Simulation summary

formula, system, theory, remark, ΔBE(Ga 2p) relative to the Ga mean in the defect-free film [eV]
amorphous form of InGaZnO4, "Ga atom (neighbours O at 1.86, 1.87, 1.89, 1.92 and 2.13 Å; nearest metal Ga at 2.88 Å; 2.5 Å from the defect) at interstitial H (charge +1; as a hydroxyl; nearest metals Ga at 2.5 Å, In at 2.6 Å, In at 2.7 Å, In at 2.9 Å and Ga at 2.9 Å)", LAK ΔSCF on r²SCAN geometries, "not checked against measurements; a learned potential made the glass; includes a lasting rearrangement of the glass; without the cell's charged background, about 0.2 eV higher per unit of positive charge", 0.11